{"compound": "H loss from SiH3OCH(CH2N(CH3)2)(CH3)* to give SiH2OCH(CH2N(CH3)2)(CH3)* + H* on the Ni-terminated (100) facet of δ-Ni2Si (axis order b < a < c)", "method": "RPBE//rev-vdW-DF2", "remark": "it probably has a faster way to split", "activation energy from the adsorbed reactant [eV]": 0.03, "transition-state level on the energy profile, with the gas-phase reactant as zero [eV]": -1.45}
{"compound": "clean (110) facet of W", "system": "Mo(CO)6 adsorbed on a full inhibitor layer of 1,3-dimethylimidazol-2-ylidene (bound by IMe → C5H7N2* + ½ H2; 3.4 per nm²), less one molecule per cell,, 1.48 nm² cell, gas at 10 Pa", "method": "transition-state theory on r2SCAN+rVV10", "remark": "not checked against measurements; the adsorbed molecule has taken so much charge that it has all but reacted; with estimated vibrations", "log10(equilibrium coverage) of the molecularly adsorbed species at 250 °C, as a fraction of sites and with reactions neglected": 0.0}
{"compound": "inward diffusion of N at the Cu(100) surface", "system": "1.7 N atoms/nm², from its most stable site up to 2.15 Å deep to that 2.15 to 4.3 Å deep", "method": "BEEF-vdW + harmonic transition-state theory on rescaled rev-vdW-DF2 geometries and vibrations", "base-10 logarithm of the rate constant in s⁻¹ at 200 °C": 8.3, "base-10 logarithm of the rate constant in s⁻¹ at 300 °C": 9.1, "base-10 logarithm of the rate constant in s⁻¹ at 400 °C": 9.7}
{"compound": "In-Ga-Zn oxide (amorphous, 2:1:1 metal atomic ratio)", "system": "O atom (neighbours Ga at 1.93 Å (which has 4 O), In at 2.16 Å (5 O), In at 2.25 Å (6 O), In at 2.38 Å (4 O); 2.67 Å from the defect) at an O vacancy (charge +1; the missing O was bonded to 3 In and 1 Zn; nearest metals In at 1.4 Å, In at 2.5 Å, In at 2.6 Å, Zn at 2.6 Å and Zn at 3.6 Å)", "method": "DFT-r2SCAN", "remark": "a learned potential made the glass; it may ionize in a larger cell; this form is never the stable one in HSE06", "local s spin magnetization inside the PAW sphere [electrons]": 0.011, "p component of the local spin magnetization in the PAW sphere [electrons]": 0.041}